Computed values

crystal & space group & system & method & remark & electron affinity χ [eV] \\
\hline
B$_4$P$_3$As & P3m1 & (11-20) surface plane, thickness t = 8.1 Å & DFT (PBEsol) & - & 4.61 \\
Rb2PdF3Cl & Amm2 & (110) surface, 7.1 Å film & r²SCAN+SOC & - & 2.82 \\
GaAlAsSb & Pmm2 & (100) surface, 10.5 Å film & DFT (r2SCAN) & - & 4.22 \\
ScAl$_5$N$_6$ & P31m & (10-10) surface plane, thickness t = 9.6 Å & DFT (LDA) & - & 3.13 \\
BeZnSn2As4 & I-4 & (100) surface, 11.4 Å film & DFT (PBEsol) & - & 4.12 \\
ordered Cd$_{0.5}$Zn$_{0.5}$S & I-42d & (110) surface plane, thickness t = 4.0 Å & hybrid DFT (HSE06) & - & 3.28 \\
Cu$_2$ZrS$_3$ & - & two-dimensional crystal & HSE12 & - & 4.27 \\
InRhBr6 & C2 & sheet, 2 layers & sX-LDA & - & 4.70 \\
Ca$_4$O$_3$F$_2$ & C2/m & (001) surface plane, thickness t = 14.3 Å & DFT (LDA) & - & 1.63 \\
Ti$_2$SnPtSe$_8$ & C2/m & two-dimensional crystal, 1L nanosheet & rVV10 & - & 5.41 \\
RaAs$_2$O$_6$ & P-31m & (10-11) surface plane, thickness t = 10.4 Å & DFT (PBEsol) & doubtful: the cell isn't fully relaxed & 3.78 \\
Hg3SSe2 & Cc & (010) surface, 12.8 Å film & HSEsol & - & 4.94 \\